DFT results

monoclinic ZrO2 (space group P21/c), Ti on Zr's site, charge -1, spin 1/2, about C1 symmetry; r2SCAN on HSE06 geometries; net spin on all the O atoms 0.08 electrons; net spin on all the Ti atoms 0.87 electrons; net spin on all the Zr atoms 0.05 electrons
cubic Y2O3 (space group Ia-3), Sb on Y's site, charge +1, spin 1/2, on the Y site with 6 O at a mean 2.28 Å, about C3 symmetry; DFT-HSE06 (remark: this charge is never the stable one); net spin on all the O atoms 0.66 electrons; net spin on all the Sb atoms 0.28 electrons; net spin on all the Y atoms 0.06 electrons
rutile TiO2 (space group P42/mnm), Rh on Ti's site, charge 0, spin 1/2, about C2h symmetry; r2SCAN on HSE06 geometries; net spin on all the O atoms 0.43 electrons; net spin on all the Rh atoms 0.59 electrons; net spin on all the Ti atoms -0.02 electrons
quartz (O2Si) (space group P3221), (Zr_Si + Zr_Si) complex, charge +1, spin 1/2, about C1 symmetry; PBEsol on HSE06 geometries; net spin on all the O atoms 1.02 electrons; net spin on all the Si atoms 0.00 electrons; net spin on all the Zr atoms -0.02 electrons